Computed values

At the hybrid DFT (HSE06) level, Zr₃CN₂ (P6̄2m) shows a computed band gap of 0.00 eV.
At the DFT (LDA) level, Ga₆P₃Sb₂As (Cm) shows a computed band gap of 0.29 eV.
According to hybrid DFT (HSE06), ZrNiO₃ (R3̄) (ε_biax = +1% in the (101̄0) plane) (remark: doubtful: the k-points may have missed a band edge, or a crossing of bands) has a computed band gap of 4.76 eV.
At the hybrid DFT (HSE06) level, GaPt₂Zr₂Sb (I4̄2d) (+2.4% axial strain along [110] at fixed cross-section) shows a computed band gap of 1.27 eV.